DFT results

Task: estimate the r2SCAN meta-GGA result for Hf₂TiAs₃ (space group P3̄m1).
Answer: occupied As 4p band center relative to the Fermi level -4.24 eV

Task: estimate the r2SCAN+U+rVV10 result for CsTiI₃ (space group C2/c).
Answer: T_MFA 323 K, Curie–Weiss temperature -297 K, width of the magnon spectrum 87 meV, maximum magnon velocity 45 km/s and minimum magnon velocity v_min 4.3 km/s

Task: estimate the r2SCAN meta-GGA result for V₂Mo₁₃ (space group P1̄).
Answer: electric field gradient V_zz at V 0.19 ×10²¹ V/m², EFG asymmetry parameter η at the V site 0.62, absolute value of eQV_zz/h at the vanadium nucleus 0.243 MHz and max. NQR freq. (V) 0.050 MHz

Task: estimate the r2SCAN+U result for CsFeCr₂O₈ (space group C2/m).
Answer: electron effective mass along the b axis 1.1 m_0, effective mass of electrons at an angle of 4° to the normal of the (100) plane 11 m_0 and conduction-band effective mass at 4° from the c axis 35 m_0

Task: estimate the r2SCAN+rVV10 result for K₂FeGeTe₄ (space group I4̄2m).
Answer: Ge–Te nearest-neighbor distance 2.63 Å, Fe–Te nearest-neighbor distance 2.65 Å and shortest K–K distance 3.51 Å

Task: estimate the r2SCAN+rVV10 result for Na₂LiNp₃Se₆ (space group C2/m).
Answer: mean Na Bader volume 9.3 Å³, mean Li Bader volume 4.4 Å³, mean Np Bader volume 21.9 Å³ and mean Se Bader volume 36.9 Å³

Task: estimate the HSE06 hybrid DFT result for Zn₂SiO₅ (space group Imm2).
Answer: theoretical bandgap energy 4.40 eV

Q: What does r2SCAN meta-GGA give for NaAlAs2O7 (space group P21/c)?
A: The shear modulus μ is 50.7 GPa, the modulus of elasticity is 129 GPa, the Poisson's ratio (μ) is 0.27, the theoretical density is 4.03 g/cm^3, the bulk modulus under hydrostatic loading is 88.6 GPa and the universal anisotropic index is 0.51.
As measured, NaAlAs2O7 (monoclinic) has a density of 4.05 g/cm³ (X-ray density).

Task: estimate the r2SCAN meta-GGA result for Y2CoIr4Si3 (space group P-4m2).
Answer: N_4d(E_F) of Y in states/(eV·Y atom) 0.54, N_3d(E_F) of Co in states/(eV·Co atom) 0.53, N_5d(E_F) of Ir in states/(eV·Ir atom) 0.34 and N_3p(E_F) of Si in states/(eV·Si atom) 0.34

Q: What does r2SCAN meta-GGA give for La₄RuSn₂ (space group C2/m)?
A: The C11 is 70.9 GPa, the C12 is 34.1 GPa, the C13 is 32.5 GPa, the C22 is 92.1 GPa, the C23 is 50.4 GPa and the C33 is 92.9 GPa.

Task: estimate the r2SCAN shifted to the HSE06 gap result for Gd(HF)(BF₄)₂F (space group P2₁/m).
Answer: direct optical absorption onset E_onset at 1 μm⁻¹ 9.58 eV, theoretical blueshift of the absorption onset from the bandgap 0.10 eV, direct optical absorption onset E_onset at 10 μm⁻¹ 12.34 eV, 589 nm absorption coefficient due to k-conserving transitions 0.00 per μm and ideal solar cell efficiency for a 0.5 μm thick absorber with direct absorption only 0.0 %

Task: estimate the r2SCAN meta-GGA result for WMoRu₆ (space group P6̄m2).
Answer: N_5d(E_F) of W in states/(eV·W atom) 0.58, N_4d(E_F) of Mo in states/(eV·Mo atom) 0.66 and N_4d(E_F) of Ru in states/(eV·Ru atom) 0.98

Q: What does r2SCAN meta-GGA give for Ti₂RhPd (space group P4/mmm)?
A: The formation enthalpy is -0.67 eV atom⁻¹.

Q: What does r2SCAN meta-GGA give for TiAgZn₂ (space group Fm3̄m)?
A: The optical absorption per unit volume of a small spherical particle in water between 400 and 700 nm is 17 μm²/μm³ and the optical absorption per unit volume of a small spherical particle in water between 700 and 1350 nm is 6.0 μm²/μm³.

Task: estimate the r2SCAN meta-GGA result for Re₂Co₂₁B₆ (space group Fm3̄m).
Answer: g(E_F) 0.95 per eV per atom

Q: What does r2SCAN meta-GGA give for Ag₂Au₅Ga (space group Pbam)?
A: The interband imaginary permittivity ε″ at 3 eV is 6.5 and the interband imaginary permittivity ε″ at 5 eV is 4.7.

Q: What does HSE06 hybrid DFT give for Tl₂GeTe₃O₁₂ (space group R3̄m)?
A: The theoretical bandgap energy is 2.69 eV.

Task: estimate the r2SCAN meta-GGA result for ZnTiAs₂O₆ (space group Cm).
Answer: As 4p PDOS per atom integrated over occupied states 1.6, centre of gravity of the occupied As 4p states with respect to the top of the valence band -3.40 eV, O 2p PDOS per atom integrated over occupied states 5.0 and centre of gravity of the occupied O 2p states with respect to the top of the valence band -2.78 eV

Task: estimate the r2SCAN meta-GGA result for Mg₁₅Sn (space group P6̄m2).
Answer: unscreened free-carrier plasma energy ħω_p 5.43 eV, lowest plasmon energy 11.26 eV, negative of the ratio of the real to the imaginary part of the permittivity at 633 nm 2.4, percentage of solar radiation absorbed by an opaque slab 12 %, luminous transmittance T_lum for a 10 nm thin film 21 % and bandwidth of hyperbolic dispersion 0.00 eV

Task: estimate the r2SCAN meta-GGA result for Ti₃Ag₂ (space group I4/mmm).
Answer: Ti–Ag nearest-neighbor distance 2.79 Å and shortest Ti–Ti distance 2.84 Å

Task: estimate the r2SCAN+rVV10 result for KSnBi (space group P63mc).
Answer: K 3p PDOS per atom integrated over occupied states 6.0, centre of gravity of the occupied K 3p states with respect to the top of the valence band -15.34 eV, Sn 5s PDOS per atom integrated over occupied states 1.6, centre of gravity of the occupied Sn 5s states with respect to the top of the valence band -6.90 eV, Sn 5p PDOS per atom integrated over occupied states 2.6 and centre of gravity of the occupied Sn 5p states with respect to the top of the valence band -2.28 eV

Q: What does r2SCAN meta-GGA give for TiTaMoRu (space group F4̄3m)?
A: The Ta–Mo nearest-neighbor distance is 2.72 Å, the Ti–Mo nearest-neighbor distance is 2.72 Å and the Ti–Ru nearest-neighbor distance is 2.72 Å.

Q: What does r2SCAN+rVV10 give for La₅ZnSe₄ (space group I4/mmm)?
A: The bandwidth of hyperbolic dispersion is 0.00 eV and the ⟨ε_2^inter⟩ (800–2500 nm) is 25.

Task: estimate the r2SCAN meta-GGA result for Y₈Ir (space group P6̄2m).
Answer: mean Y Bader volume 29.4 Å³ and mean Ir Bader volume 37.0 Å³

Task: estimate the r2SCAN meta-GGA result for α-ZrSi (space group Pnma).
Answer: interband imaginary permittivity ε″ at 3 eV 15 and interband imaginary permittivity ε″ at 5 eV 10

Q: What does HSE06 hybrid DFT give for Tl₂FeF₅ (space group P4/mmm)?
A: The theoretical minimum vertical gap between the valence and conduction bands is 4.13 eV and the theoretical energy gap including spin-orbit interaction is 4.08 eV.

Q: What does r2SCAN meta-GGA give for V₄WFe (space group P4/mmm)?
A: The V–Fe nearest-neighbor distance is 2.56 Å, the shortest V–V distance is 2.59 Å and the V–W nearest-neighbor distance is 2.63 Å.

Q: What does r2SCAN+U give for BaRhPuO6 (space group P-31c)?
A: The formation enthalpy is -2.22 eV atom⁻¹.

Q: What does r2SCAN meta-GGA give for LaIr₂Ge₂ (space group P4/nmm)?
A: The N_5d(E_F) of La in states/(eV·La atom) is 0.65, the N_4f(E_F) of La in states/(eV·La atom) is 0.086, the N_5d(E_F) of Ir in states/(eV·Ir atom) is 0.45, the N_4s(E_F) of Ge in states/(eV·Ge atom) is 0.041 and the N_4p(E_F) of Ge in states/(eV·Ge atom) is 0.36.

Task: estimate the r2SCAN meta-GGA result for Ta (space group P6₃/mmc).
Answer: average Ta Bader charge 0.00 e

Q: What does HSE06 hybrid DFT give for LiGaSnF₆ (space group P312)?
A: The theoretical bandgap energy is 5.21 eV.

Task: estimate the r2SCAN meta-GGA result for Na3PaPu2N6 (space group C2/m).
Answer: electron effective mass along the b axis 0.18 m_0